Computed values

[GGA-PBEsol] NiAs, (10-10) surface slab, around 9 Å in thickness: work function = 4.91 eV